{"compound": "strontium bismuth oxide Sr4Bi6O19", "space_group": "#197", "method": "HSE06 hybrid DFT", "calculated Eg (direct) [eV]": 1.53}
{"compound": "HfTi3Ir4", "space_group": "I4/mmm", "method": "r2SCAN meta-GGA", "calculated density [g cm⁻³]": 14.61, "E_hull (compound itself excluded from the hull) [meV/atom]": 73, "cohesive energy Ec [eV per atom]": 7.03, "N(EF) [per eV per atom]": 0.92}